First-principles data

| Formula | Space group | Theory | Result |
|---|---|---|---|
| Ni2Y3 | Cmmm | r2SCAN | elastic modulus c11 85.3 GPa; elastic modulus c12 62.5 GPa; elastic modulus c13 61.7 GPa; elastic modulus c22 81.7 GPa; elastic modulus c23 44.4 GPa; elastic modulus c33 87.8 GPa |
| KTlPb2Cl6 | R3 | r2SCAN+rVV10 | elastic modulus c11 37.7 GPa; elastic modulus c12 27.5 GPa; elastic modulus c13 16.7 GPa; elastic modulus c33 12.9 GPa; elastic modulus c44 5.3 GPa; elastic modulus c14 -3.5 GPa |
| AlFe2GaRu4 | P4/mmm | r2SCAN | elastic modulus c11 418 GPa; elastic modulus c12 109 GPa; elastic modulus c13 174 GPa; elastic modulus c33 355 GPa; elastic modulus c44 155 GPa; elastic modulus c66 90.9 GPa |
| BaGaRh | P4/nmm | r2SCAN+rVV10 | elastic modulus c11 98.6 GPa; elastic modulus c12 39.5 GPa; elastic modulus c13 15.4 GPa; elastic modulus c33 23.3 GPa; elastic modulus c44 10.6 GPa; elastic modulus c66 41.9 GPa |
| ClCsO3U | P21/m | r2SCAN | elastic modulus c46 1.0 GPa |
| Na2SiO2(OH)2·4H2O | P-1 | r2SCAN+rVV10 | elastic modulus c24 1.6 GPa; elastic modulus c25 2.4 GPa; elastic modulus c26 -6.3 GPa; elastic modulus c34 -0.9 GPa; elastic modulus c35 0.0 GPa; elastic modulus c36 -2.6 GPa |
| As2FeO8Sc | I-4m2 | r2SCAN+U | elastic modulus c11 262 GPa; elastic modulus c12 71.0 GPa; elastic modulus c13 129 GPa; elastic modulus c33 364 GPa; elastic modulus c44 79.2 GPa; elastic modulus c66 40.2 GPa |
| C12H8AgN2O4 | P21/c | r2SCAN+rVV10 | elastic modulus c11 20.1 GPa; elastic modulus c12 15.4 GPa; elastic modulus c13 22.4 GPa; elastic modulus c22 20.0 GPa; elastic modulus c23 27.5 GPa; elastic modulus c33 92.5 GPa |